We ran r2SCAN+rVV10 on a Si dangling bond (backed by three Si, a centre of the Pb family) near the interface of SiO2 on Si(001) (model 2) (1.2 Å into the Si from interface 2, total charge 0, reaction: Si-H + H2O → Si-OH + H2) (remark: one path at one site in one model; not checked against measurements) and found that its E_FS − E_IS is -0.33 eV.